DFT results

Compound & Symmetry & System & Theory & Result \\
\hline
Al2B2P3Sb & R3m & - & PET-OMat-S (machine-learned potential) & volume 18 A^3/atom \\
CaCr$_2$B$_6$ & Immm, no. 71 & N$_{i}^{0}$, 27-atom host supercell & DFT (r2SCAN) & near-Fermi-level density of states (DOS, window half-width ≈ 0.4 eV) 0.407 states/eV per atom \\